Crystal, Space group, System, Method, Remark, Result
dicalcium cuprate, Immm, "La substituting for Ca, 1 of 10 replaced", HISS, doubtful: this method may have relaxed the cell to another structure than the given one, DOS near EF (about ±0.4 eV) 0.101 states/eV per atom
Ga3CdPd8, P1, -, r2SCAN+D3(BJ), -, DOS near EF (about ±0.4 eV) 0.290 states/eV per atom; mixing energy relative to Pd2Cd and Pd2Ga in the C2/m structure 1.029 meV atom⁻¹